First-principles data

Crystal & Symmetry & Functional & Electron mass (in the ab plane) [m_e] \\
\hline
Ba2Hf7O16 & R-3 & DFT-r2SCAN & 1.1 \\